According to PBE0-D3(BJ)/SMD//B3LYP-D4 with no outer waters, the aqueous conversion of [HfF(H2O)7]³⁺ (dodecahedral, singlet) to [HfF(H2O)8]³⁺ (tricapped trigonal prismatic, singlet) (balanced by liquid water) (remark: not checked against measurements) has a standard Gibbs free energy change at 25 °C of 30.1 kJ/mol.